Calculated properties

LDA run on alpha-nickel monosulfide, +1% [1-100] uniaxial strain (remark: doubtful) finished: mean Fermi velocity = 3.576 10⁵ m/s
GGA-PBEsol run on Cu₂InSn (space group P4/mmm, no. 123) finished: mean Fermi velocity = 10.29 10⁵ m/s
GGA-PBE run on L12 Au₃Cu finished: mean Fermi velocity = 8.998 10⁵ m/s
GGA-PBE run on CsCl-type LiAu (space group Pm-3m) (remark: doubtful) finished: mean Fermi velocity = 11.09 10⁵ m/s
r²SCAN run on chromium monophosphide (space group P6₃/mmc, no. 194), lattice parameters set to CrAs values (remark: doubtful) finished: mean Fermi velocity = 4.426 10⁵ m/s
r²SCAN run on L12 TiPd₃ (space group Pm-3m, no. 221), lattice parameters set to TiZn₃ values finished: mean Fermi velocity = 2.694 10⁵ m/s
PBE+D3(BJ) run on bismuth(I) iodide (space group P6₃/mmc, no. 194) finished: mean Fermi velocity = 4.518 10⁵ m/s, energy relative to the C2/m structure = 767.7 meV/atom
GGA-PBEsol run on L12 Ni₃Fe (space group Pm-3m, no. 221) (remark: doubtful) finished: mean Fermi velocity = 3.356 10⁵ m/s
revPBE run on delafossite PtCoO₂, -0.75% (11-20) biaxial strain finished: mean Fermi velocity = 6.703 10⁵ m/s
TPSS run on alpha-TiAu (remark: doubtful) finished: mean Fermi velocity = 4.228 10⁵ m/s
WC+SOC run on Cu3Au-type NaPb₃ (remark: doubtful) finished: mean Fermi velocity = 5.129 10⁵ m/s
GGA-PBE run on NbN (space group Fm-3m) finished: mean Fermi velocity = 8.585 10⁵ m/s